Computed values

DFT-PBEsol predicts that Al4 Mg1 Sr1 (P6/mmm, hexagonal) has a volume of 22 Å³/atom.
SOGGA gives a β-RbCrCl3(100) slab (6.0 Å thick film) (remark: not the ground state) a largest spin moment on one atom of 3.631 μB.
optB88-vdW gives a Ge dopant on an Al site (Ge_Al) (next to 3 Cu and 3 Pt) in Al6 Cu1 Ni1 Pt2 (P3m1, trigonal) (1 of 24 replaced) a density of states within about 0.4 eV of the Fermi level of 0.215 states/eV per atom.
DFT-r2SCAN gives the (100) surface of AuSnBi2 (Pmmn) (3.9 Å film) (remark: doubtful) a work function of 4.3 eV.
DFT-r2SCAN predicts that a Se dopant on an As site (Se_As) in As1 Ga3 P1 Sb1 (P-4m2, tetragonal) (1 of 4 replaced) has a lattice constant a of 4.110 Å, a lattice constant c of 17.13 Å, a mean distance from the doped site to its 4 nearest neighbours of 2.567 Å and a change in volume per atom of 1.385 %.
DFT-HSE06 predicts that reidite (zirconium(IV) silicate) (I4_1/a, tetragonal) has a calculated widest gap near the Fermi level of 6.038 eV and a calculated gap between filled and empty levels of 6.038 eV. When ZrSiO4 (phase not stated) is measured, the band gap is 6.5 eV (approximate).
DFT-PBEsol predicts that Y5InTe4 (I4/m) (remark: without LO-TO splitting) has a highest zone-center phonon of 177 cm-1.
DFT (LDA) predicts that a Br dopant on a Se site (Br_Se) in Ag2 Al1 B1 Se4 (I-4, tetragonal) (1 of 16 replaced) (remark: doubtful: the moment doesn't fit the electron count, so bands are partly filled on this k-mesh) has a calculated widest gap near the Fermi level of 0.796 eV and a calculated gap between filled and empty levels of 0.000 eV.
PET-MAD-S 1.6 (machine-learned potential) predicts that Cd1 Mg3 Se3 Te3 Zn2 (Cm, monoclinic) has a formation energy of -1.0 eV/atom.
DFT (LDA) gives a slab cut parallel to the (001) plane of Ga6 Ir4 Y1 (film thickness ~9 Å, plane indexed on the ordered lattice, Al replacing the outermost Ga atoms) a work function of 4.6 eV.
DFT-HSE06 predicts that a substitutional Mg atom (Mg_Ag) (site 1 of 2) in 4H-metallic silver (1 of 48 replaced) (remark: doubtful: it includes the strain energy of another functional's geometry) has a substitution energy of -0.6 eV.
r²SCAN+D3(BJ)-ATM predicts that the (010) surface of Cs2SrSn2Se4 (C2/m) (8.5 Å film) (remark: doubtful: the cells may differ in a second way, such as a distortion that only some of them made, so their differences needn't come from the stated change) has a calculated smallest direct gap of 1.635 eV.
DFT-PBEsol gives a slab cut parallel to the (001) plane of Mo1 Ni5 Pt6 (~11 Å thick ({110} of the parent tetragonal lattice)) a work function of 5.3 eV.
DFT-r2SCAN gives a Ca3 Sn1(0001) slab (P6_3/mmc, hexagonal) (5.6 Å thick film) a work function of 3.1 eV.
rev-vdW-DF2 gives a hafnium(III) nitride(10-10) slab (P6_3/mmc, hexagonal) (10.8 Å thick film) (remark: doubtful: it includes the strain energy of another functional's geometry) a surface energy of 2.5 J/m2.
PBEsol+DMFT predicts that Fe substituting for Zn in wurtzite ZnTe (P63mc) (25% Fe) has a largest lasting moment of a d shell in the paramagnet of 3.829 μB and a largest instantaneous moment of a d shell of 3.857 μB.
r²SCAN+SOC predicts that the (0001) surface of V4Mo3 (R-3m) (12.4 Å film) has a density of states within about 0.2 eV of the Fermi level of 0.928 states/eV per atom.
DFT-PBEsol predicts that a slab cut parallel to the (010) plane of Mg1 Sc3 Zn1 (~10 Å thick ({001} of the parent tetragonal lattice)) has a work function of 3.3 eV.
DFT-r2SCAN gives an Au5 Pd7(100) slab (C2/m, monoclinic) (12.8 Å thick film) a surface energy of 1.4 J/m2.
r²SCAN+D3(BJ)+SOC gives a P dopant on an As site (P_As) in rocksalt indium monoarsenide (1 of 16 replaced) a substitution energy of 0.1 eV.
optPBE-vdW predicts that a neutral missing Cu atom (v_Cu) (site 3 of 4) in Ag1 Cu4 Pd1 Sn2 (Pm, monoclinic) (supercell size: 32 atoms, reference: pure elements) (remark: doubtful: it includes the strain energy of another functional's geometry) has a formation energy of 0.0 eV.
DFT-PBEsol gives a triiron boride(010) slab (Pnma, orthorhombic) (6.5 Å thick film) a magnetic moment of 1.6 μB/atom.
PBEsol+D3(BJ)+U predicts that a Ba dopant on a Rb site (Ba_Rb) in As2 Cs3 Cu2 Rb1 (Pm, monoclinic) (1 of 4 replaced) has a calculated widest gap near the Fermi level of 0.785 eV and a calculated gap between filled and empty levels of 0.000 eV.
DFT-r2SCAN gives a neutral missing W atom (Va_W) in C5 Ta2 V1 W2 (I4/mmm, tetragonal) (supercell size: 50 atoms, reference: pure elements) a formation energy of 0.7 eV.
rVV10 predicts that a Np2 Se5(001) slab (P4_2/nmc, tetragonal) (5.2 Å thick film) (remark: doubtful: the k-mesh, or the interpolation on it, may be too coarse) has a magnetic moment of 1.0 μB/atom.
DFT (LDA) gives Ag3 Cu2 Rh4 (Immm, orthorhombic) a density of states within about 0.4 eV of the Fermi level of 1.153 states/eV per atom.
DFT-r2SCAN gives Ti2Mn3Si (P63/mmc) a density of states within about 0.4 eV of the Fermi level of 1.027 states/eV per atom.
DFT (LDA) predicts that a Cu2 Sc1 Y1(110) slab (P4/mmm, tetragonal) (7.0 Å thick film) (remark: doubtful: it includes the strain energy of another functional's geometry) has a surface energy of 1.6 J/m2.
PET-OMat-S+D3(BJ) (machine-learned potential) gives Bi2 Hf1 Mg1 Ni2 (I-42d, tetragonal) an elastic constant C44 of 53.32 GPa, a Poisson's ratio (Hill average) of 0.254, a longitudinal speed of sound in a polycrystal of 4.060 km/s, a transverse speed of sound in a polycrystal of 2.332 km/s and an elastic Debye temperature of 286.3 K.
SevenNet-0 (machine-learned potential) gives ZrPd5Zn4 (P4/mmm) (remark: doubtful: it relaxed to a cell whose proportions differ from the given one's by over 8%) a formation energy of -0.6 eV/atom.
rVV10 gives a Ba1 Ge2 Mg2(100) slab (I4/mmm, tetragonal) (4.6 Å thick film) a surface energy of 0.8 J/m2.
DFT-HSE06 predicts that neutral Co on the S site (Co_S) in Co1 S6 Ti3 (R-3, rhombohedral) (supercell of 30 atoms) (remark: doubtful: the cells may be in different spin or electronic states, so their differences needn't come from the stated change) has a density of states within about 0.4 eV of the Fermi level of 0.227 states/eV per atom.